First-principles data

With ωB97X-D3(BJ), we obtain for gaseous Sc(OMe)⁻ (doublet, anion of: methoxoscandium) a Sc–O distance of 1.931 Å.
Calculations on the second transition state for Sc–O bond cleavage by aqueous F⁻ in the Sc$_2$O$_3$ cluster model Sc(OH)$_2$(H$_2$O)-OSc(OH)$_2$(H$_2$O) (3 further explicit waters, etchant at 1 mol/L, a path on which the metal first binds the new group; at this point: Sc-O breaks) with B3LYP-D4/C-PCM yield a Sc–O(leaving group) distance of 3.085 Å and an imaginary frequency magnitude of 74 1/cm.